DFT results

hafnium vanadium nitride (HfVN2) in Pmmn was studied in MS2 (remark: not the ground state; doubtful), where its density of states within about 0.2 eV of the Fermi level equals 0.568 states/eV per atom.

Nb3Mo2Ru intermetallic in Cmmm was studied in PBEsol, where its density of states within about 0.4 eV of the Fermi level equals 0.582 states/eV per atom.